Compound	System	Method	Remark	Interatomic distance between the reacting hydrogen and chlorine atoms at the transition state [Å]	Interatomic distance between the reacting molybdenum and oxygen atoms at the transition state [Å]	Shortest of 3 reacting O–H distances in the TS geometry [Å]	r$_{TS}$(O–H), longest of 3 reacting contacts [Å]	Interatomic distance between the reacting molybdenum and chlorine atoms at the transition state [Å]
amorphous SiO$_2$ with 4.1 OH/nm²	reaction O-H* + MoOCl4 → O-MoOCl3* + HCl at a full inhibitor layer of trimethoxy(propyl)silane (bound by Si(nPr)(OMe)3 + H* → SiC5H13O2* + CH4O; 2.8 per nm²), less one molecule per cell,, 1.45 nm² cell	r2SCAN+rVV10	one patch of a glass that a learned potential made; the slab has a lower form	1.60	1.99	1.01	1.57	2.82